We ran PBE on Pb substituting for Bi in rhombohedral BiFeO3 (R3c) (1 in 6) and found that its net magnetic moment of the simulation cell (spin only) is 1 μB and its maximum atom-resolved spin moment is 3.479 μB.

When a neutral Mo vacancy (site 2 of 2) in W2Mo2S5Se3 (P3m1, no. 156) (36-atom cell, from the pure elements) is calculated with PET-OMat-S+D3(BJ) (machine-learned potential), the formation energy is 5.36 eV.

We ran BLYP on a (0001) film of GaAlO3 (about 9 Å thick, with Sc for the outermost Ga) and found that its calculated bandgap energy is 2.33 eV.

We ran PBE on the (111) surface of fluorite cadmium difluoride (19.0 Å film) and found that its calculated bandgap energy is 3.01 eV. In the lab, bulk CdF2 (Fm-3m) shows a band gap of 8.0 eV (approximate value).

We ran HSE06 on an atomically thin sheet of HfPt3S3Se5 (Pm, no. 6) (1 layer) (remark: doubtful) and found that its conduction band minimum below the vacuum level is 4.47 eV.

We ran vdW-DF-cx on the (001) surface of A-type lanthanum sesquioxide (6.0 Å film) and found that its IP is 5.50 eV.

When the (110) surface of tantalum monoarsenide (I41md, no. 109) (6.1 Å film) is calculated with r2SCAN, the IP is 4.13 eV.

We ran PBE on Zn3CdO4 (zinc cadmium oxide) (Pm-3m, no. 221) and found that its G_H is 54.16 GPa, its E_VRH is 145.2 GPa, its highest phonon frequency at q = 0 for the cell used in the calculation is 507.8 cm⁻¹, its ν (Hill average) is 0.341, its longitudinal wave velocity of the polycrystalline aggregate is 5.707 km s⁻¹ and its transverse sound velocity v_t of the polycrystalline aggregate is 2.806 km s⁻¹.

When a neutral O interstitial in Fe2TeSO8F2 (C2, no. 5) (28-atom cell) is calculated with PBEsol, the calculated max. energy gap near E_F is 0.649 eV and the calculated E_gap (HOMO-LUMO) is 0.649 eV.

When the (100) surface of Ga3PAs2 (Imm2, no. 44) (6.0 Å film) is calculated with r2SCAN+D3(BJ)-ATM, the calculated direct band gap is 1.104 eV.

When the (111) surface of Tl2SnCl6 (Fm-3m) (5.9 Å film) is calculated with RPBE (remark: doubtful: it includes the strain energy of another functional's geometry), the E_surf is 0.00 J m⁻².

When a Mn substitutional on Zn (site 1 of 4) in MgZn2O3 (magnesium zinc oxide) (P3m1, no. 156) (1 in 12) is calculated with BLYP, the net magnetic moment of the simulation cell (spin only) is 4.999 μB and the maximum atom-resolved spin moment is 4.380 μB.

When a neutral O vacancy (site 4 of 8) in silicon(IV) oxide (P1, no. 1) (24-atom cell, Si-rich) is calculated with vdW-DF-C09 (remark: doubtful: it includes the strain energy of another functional's geometry), the formation energy is 1.39 eV.

When the (110) surface of Y2Sc3N5 (yttrium scandium nitride) (I4/mmm, no. 139) (7.0 Å film) is calculated with r2SCAN (remark: doubtful: it includes the strain energy of another functional's geometry), the E_surf is 1.10 J m⁻².

We ran PBEsol on V substituting for Ti in cubic SrTiO3 (Pm-3m) (25% V) (remark: doubtful: the moment doesn't fit the electron count, so bands are partly filled on this k-mesh) and found that its net magnetic moment of the simulation cell (spin only) is 0.724 μB and its maximum atom-resolved spin moment is 0.408 μB.

When the (11-20) surface of TiTaC2 (titanium tantalum carbide) (R-3m, no. 166) (6.2 Å film) is calculated with PBEsol, the E_surf is 3.91 J m⁻².

When Hf5TiN6 (hafnium titanium nitride) (P-3m1, no. 164) is calculated with PBE, the electronic density of states near the Fermi level (within about 0.4 eV) is 0.322 states/eV per atom, the G_H is 159.5 GPa, the E_VRH is 397.3 GPa, the elastic stiffness coefficient c11 is 458.9 GPa, the elastic stiffness coefficient c12 is 141.3 GPa and the elastic stiffness coefficient c13 is 179.4 GPa.

When a Ge substitutional on Si in zirconium disilicide (Fddd, no. 70) (1 in 24) is calculated with r2SCAN, the energy of substitution is 0.05 eV.

We ran SevenNet-l3i5 (machine-learned potential) on orthorhombic molybdenum nickel boride and found that its heat of formation is -0.52 eV/atom.

We ran revPBE on a Nb substitutional on Ti in anatase titanium(IV) oxide (I41/amd, no. 141) (1 in 10) (remark: doubtful: it includes the strain energy of another functional's geometry) and found that its energy of substitution is 1.39 eV.

When L12 PtCu3 is calculated with PBE, the unit-cell parameter a is 3.727 Å. In the lab, PtCu3 (Pm-3m) shows a = 3.717 Å (cubic).

We ran LAK on the (010) surface of Sr3P4 (strontium phosphide) (Fdd2, no. 43) (12.9 Å film) and found that its conduction band minimum below the vacuum level is 2.16 eV.

When SnSiS2Se2 (C2) is calculated with HSE06, the calculated max. energy gap near E_F is 2.606 eV and the calculated E_gap (HOMO-LUMO) is 2.606 eV.

When Sc3GaN4 (scandium gallium nitride) (Cmmm, no. 65) is calculated with PBEsol, the calculated bandgap energy is 0.33 eV.